Simulation summary

## rhombohedral Li4CaSb2 [R-3m]
r2SCAN+rVV10 results
E_f: -0.88 eV/atom

## In3GaPAs3 [P3m1]
HSE06 results
E_f: -0.35 eV/atom

## rhombohedral MgGa2Te4 [R-3m]
HSE06+D3(BJ) results
E_f: -0.54 eV/atom

## In2Ag2SnSb [P4mm]
OFR2 results
E_f: 0.05 eV/atom